DFT results

single O2-for-Se substitution in freestanding 1L GaSe
functional: dielectric-dependent range-separated hybrid r2SCAN
remark: depends on the cell's size; the defect holds the carrier little better than the perfect sheet does; a charge is only barely stable; such values missed their lab check
transition level ε(-/2-) measured from the VBM: 3.66 eV
transition level ε(-/2-) measured down from the CBM: 0.08 eV
vacuum-referenced (-1/-2) charge transition level: -3.14 eV

0.463 at.% In-substituted Ge (Fd-3m, impurity density 2.0×10²⁰ cm⁻³), periodic dopants in the neutral charge state, undoped r2SCAN lattice vectors, spin-orbit effects omitted, bottom of the conduction band taken at L
functional: TASK on r2SCAN geometries
remark: not checked against measurements
change in VBM energy due to doping, with the host atom cores as reference: 0.050 eV
spectral weight retained by the valence band edge: 96 %
VBM weight on In: 1.4 %
CBM shift upon doping, with host-core alignment: 0.022 eV
remaining spectral weight at the bottom of the conduction band: 99 %
fraction of the conduction band edge state on indium: 0.2 %

gaseous RuOCl⁻, quintet, anion of: chlorooxoruthenium
functional: ωB97X-D3(BJ)
Ru–O separation: 1.755 Å
Ru–Cl separation: 2.419 Å
Cl–Ru–O angle: 180 deg

solid Al3(OMe)3Cl6, molecular solid, P21/c, 4 f.u. per primitive cell
functional: rev-vdW-DF2
remark: this method missed its lab check on differences between like compounds; melting and decomposition are ignored; this method overstates metal-organics' vapor pressures, on average over tenfold; this functional's sublimation energies depend on the pseudopotentials
log10 VP (Pa, 25 °C): -2.9
log10 VP (Pa, 75 °C): 0.0
log10 VP (Pa, 125 °C): 2.1
log10 VP (Pa, 175 °C): 3.8
equilibrium sublimation temperature at p = 1 Torr: 398 K